According to r2SCAN+rVV10, the etch step (*NH)2(*O)SiF + CH3F(g) → (*NH)2SiF2 + *OCH3 (CH3F breaking the Si-O back bond; NH in place of two of the site's O neighbours) on hydroxylated (101) face of α-cristobalite (SiO₂) bearing 4.9 Q³ silanols per nm² (A_cell = 1.63 nm²) has a theoretical gap of the thin slab with its surface states (before the step) of 5.85 eV and a theoretical gap of the thin slab with its surface states (after the step, with any gaseous product gone) of 5.88 eV.